Computed values

| formula | symmetry | method | result |
|---|---|---|---|
| AgMg2(PO4)2 | I4cm | HSE06 hybrid DFT | formation enthalpy -2.25 eV per atom |
| LiPt2Al | P4/mmm, tetragonal | r2SCAN meta-GGA | volumetric mass density 13.17 g/cm3; energy relative to competing phases 15 meV/atom; cohesive energy Ec 5.13 eV per atom; DOS at the Fermi level 0.18 per eV per atom |
| Mg3Co4Ge3 | P4/nmm, tetragonal | r2SCAN meta-GGA | volume 14.8 Å³ per atom |
| Cu2FeGaS4 | P2_1, monoclinic | r2SCAN meta-GGA | volumetric mass density 4.30 g/cm3; energy relative to competing phases 14 meV/atom; cohesive energy Ec 3.99 eV per atom |